First-principles data

We ran DFT-PBEsol on a neutral zinc antisite on the magnesium site in Mg<sub>2</sub>ZnIn<sub>8</sub> (space group P4/mmm) (33-atom cell) and found that its density of electronic states g(E) within roughly 0.4 eV on either side of the Fermi level is 0.437 states/eV per atom.
We ran DFT-PBEsol on a neutral Fe vacancy in Cr2FeRhN (space group P4/mmm) (30-atom cell) (remark: doubtful) and found that its density of electronic states g(E) within roughly 0.4 eV on either side of the Fermi level is 1.079 states/eV per atom, its spin polarization P close to the Fermi level is -3.07 %, its net spin magnetisation per cell is 2.134 Bohr magnetons and its largest on-site spin moment is 1.471 Bohr magnetons.
When YbH<sub>2</sub>O<sub>2</sub>Cl (space group P2<sub>1</sub>/m) is calculated with DFT-r2SCAN, the density of electronic states g(E) within roughly 0.4 eV on either side of the Fermi level is 2.018 states/eV per atom.
We ran r2SCAN+D3(BJ) on Hf2Ti2Se5Te3 (space group Pm) and found that its density of electronic states g(E) within roughly 0.4 eV on either side of the Fermi level is 0.321 states/eV per atom.
When chromium-site copper in Nb<sub>6</sub>MoCr (space group I4/mmm) (1 in 4) is calculated with DFT-PBEsol, the density of electronic states g(E) within roughly 0.4 eV on either side of the Fermi level is 1.018 states/eV per atom.
We ran OFR2 on Zr<sub>2</sub>AuGe<sub>2</sub> (space group P4/mbm) and found that its density of electronic states g(E) within roughly 0.4 eV on either side of the Fermi level is 0.418 states/eV per atom.
We ran r2SCAN+rVV10+SOC on WSnS2Te2 (space group Cm) and found that its density of electronic states g(E) within roughly 0.4 eV on either side of the Fermi level is 0.372 states/eV per atom.
When a neutral rhodium vacancy in Rh<sub>2</sub>Ga<sub>5</sub> (space group P-1) (28-atom cell) is calculated with DFT-r2SCAN, the density of electronic states g(E) within roughly 0.4 eV on either side of the Fermi level is 0.247 states/eV per atom.
When BaHf<sub>3</sub>N<sub>4</sub> (space group P6<sub>3</sub>/mmc) is calculated with rev-vdW-DF2, the density of electronic states g(E) within roughly 0.4 eV on either side of the Fermi level is 0.270 states/eV per atom.
When Ga<sub>6</sub>N<sub>2</sub>PAs<sub>3</sub> (space group P1) is calculated with DFT-HSE06, the density of electronic states g(E) within roughly 0.4 eV on either side of the Fermi level is 0.030 states/eV per atom.
When tantalum-site gallium in TaB<sub>2</sub> (space group P-3m1) (1 in 18) is calculated with MS0, the density of electronic states g(E) within roughly 0.4 eV on either side of the Fermi level is 0.312 states/eV per atom.
When Br substituting for Se in Hf4SnC2Se (space group P-6m2) (1 in 4) is calculated with r2SCAN+SOC, the density of electronic states g(E) within roughly 0.4 eV on either side of the Fermi level is 0.287 states/eV per atom.
We ran DFT-HSE06 on niobium-site tungsten (14-fold site) in Ti<sub>2</sub>Nb<sub>5</sub>Mo (space group I4/mmm) (1 in 20) and found that its density of electronic states g(E) within roughly 0.4 eV on either side of the Fermi level is 1.091 states/eV per atom.
When Hf<sub>2</sub>AgS<sub>4</sub> (space group Fd-3m) is calculated with optB88-vdW, the density of electronic states g(E) within roughly 0.4 eV on either side of the Fermi level is 0.384 states/eV per atom.
When a neutral aluminum antisite on the iridium site in IrCuAl<sub>2</sub> (space group Cmme) (32-atom cell) is calculated with vdW-DF-cx, the density of electronic states g(E) within roughly 0.4 eV on either side of the Fermi level is 0.243 states/eV per atom.
We ran OFR2 on the neutral calcium self-interstitial in ordered Ba<sub>0.5</sub>Ca<sub>0.5</sub>N<sub>2</sub> (space group C2) (24-atom cell) and found that its density of electronic states g(E) within roughly 0.4 eV on either side of the Fermi level is 0.528 states/eV per atom.
We ran DFT-r2SCAN on a neutral Rh-on-Ru antisite in RuRhAl12 (space group Amm2) (56-atom cell) and found that its density of electronic states g(E) within roughly 0.4 eV on either side of the Fermi level is 0.303 states/eV per atom.
When PtPdTeSe3 (space group Pc) is calculated with r2SCAN-L, the density of electronic states g(E) within roughly 0.4 eV on either side of the Fermi level is 0.303 states/eV per atom.
When palladium-site platinum (site 1 of 3) in Sr<sub>2</sub>Pd<sub>4</sub>CuSn<sub>3</sub> (space group P-4m2) (1 in 16) is calculated with DFT-HSE06, the density of electronic states g(E) within roughly 0.4 eV on either side of the Fermi level is 0.426 states/eV per atom.
When a neutral sulfur antisite on the rhodium site in FeRhS<sub>4</sub> (space group P2<sub>1</sub>/c) (24-atom cell) is calculated with DFT-PBEsol, the density of electronic states g(E) within roughly 0.4 eV on either side of the Fermi level is 0.600 states/eV per atom.
We ran r2SCAN+SOC on Pt<sub>6</sub>AgIn (space group P4/mmm) and found that its density of electronic states g(E) within roughly 0.4 eV on either side of the Fermi level is 0.782 states/eV per atom.
When NiPtAgCuAl<sub>4</sub> (space group Pmm2) is calculated with vdW-DF3-opt2, the density of electronic states g(E) within roughly 0.4 eV on either side of the Fermi level is 0.309 states/eV per atom.
When indium-site lead (6-fold site) in Pd<sub>2</sub>In<sub>3</sub> (space group P-3m1) (1 in 18) is calculated with MS-PBEl, the density of electronic states g(E) within roughly 0.4 eV on either side of the Fermi level is 0.284 states/eV per atom.
We ran DFT-PBEsol on Hf substituting for La in LaZnAl2Si (space group I4mm) (1 in 9) and found that its density of electronic states g(E) within roughly 0.4 eV on either side of the Fermi level is 0.467 states/eV per atom.